DFT results

## Ba6AsP2N [P21/c]
r²SCAN+rVV10 shifted to the HSE06 gap results
theoretical absorption onset relative to the band gap: 0.34 eV
energy at which direct absorption first reaches 10 per micrometre: 2.17 eV
α_direct at λ = 589 nm: 7.2 per μm
ideal PCE at 0.5 μm absorber thickness (direct transitions only): 23.7 %